Computed values

HSE06 on r²SCAN geometries gives an O atom (bonded to 3 In and 1 Ga; 2.62 Å from the defect) at interstitial H (charge -1; as H on metal; nearest metals Zn at 1.6 Å, Zn at 1.8 Å, In at 2.7 Å, In at 2.7 Å and Zn at 3.2 Å) in amorphous form of InGaZnO4 (remark: such values missed their lab check; a learned potential made the glass; usually not the lowest form at this charge; includes a lasting rearrangement of the glass) a C_Q (e²qQ/h) of ¹⁷O of -2.97 MHz.